1. hexagonal Sr₄SiSe₂ [#194]: r²SCAN volume 31.6 Å3/atom
2. triclinic CaAlO₂ [#2]: r²SCAN volume 13.0 Å3/atom
3. Nb3NiSi2 [Cmcm]: r²SCAN volume 15.1 Å3/atom
4. rhombohedral NiCoO₃ [#148]: r²SCAN+U+rVV10 volume 8.8 Å3/atom
5. triclinic PtSeO₅ [#2]: r²SCAN+rVV10 volume 13.0 Å3/atom
6. trigonal MgGa₂C₂ [#143]: r²SCAN volume 15.0 Å3/atom
7. ScPtGe2As5 [P4/nmm]: r²SCAN+rVV10 volume 19.6 Å3/atom
8. monoclinic YAg₂ScO₄ [#11]: r²SCAN volume 15.1 Å3/atom
9. orthorhombic ZrTi₂N₃ [#71]: r²SCAN volume 10.4 Å3/atom
10. Li3MgBiTe [R3m]: r²SCAN+rVV10 volume 24.4 Å3/atom
11. orthorhombic MoSbO₄ [#33]: r²SCAN+rVV10 volume 13.0 Å3/atom
12. InOsO4 [I41md]: r²SCAN volume 11.8 Å3/atom
13. orthorhombic Al₂TiS₄ [#62]: r²SCAN+rVV10 volume 18.8 Å3/atom
14. monoclinic Ba₂LuO₅ [#13]: r²SCAN volume 17.1 Å3/atom
15. trigonal CaAl₄As₄S [#156]: r²SCAN volume 23.0 Å3/atom
16. monoclinic Cu₂MnTiO₆ [#10]: r²SCAN+U volume 10.2 Å3/atom